Within PBE+U, MnFe2K5O6 (I-42d) is found to have a lattice constant a of 8.598 Å and a lattice constant c of 14.38 Å.

Within GGA-PBEsol, Zr2AlAuO6 (Pmm2) (at 5 GPa) is found to have a lattice constant a of 3.517 Å, a lattice constant b of 8.976 Å, a lattice constant c of 4.029 Å, a density of 6.560 g/cm³ and a mean distance to the nearest neighbour of 1.970 Å.

In3Ag2Au (Amm2) (+2% uniaxial strain along [100]) was studied in LDA, where its lattice constant a equals 4.494 Å, its lattice constant b equals 3.246 Å, its lattice constant c equals 15.93 Å, its density equals 10.82 g/cm³, its mean distance to the nearest neighbour equals 2.870 Å and its shortest distance from Au to its first shell of neighbours equals 2.858 Å.

AgNaCl2 (P-3m1) was studied in GGA-PBEsol, where its lattice constant a equals 3.934 Å, its lattice constant c equals 18.80 Å, its density equals 3.990 g/cm³, its mean distance to the nearest neighbour equals 2.754 Å, its shortest distance from Cl to its first shell of neighbours equals 2.727 Å and its longest distance from Cl to its first shell of neighbours equals 2.793 Å.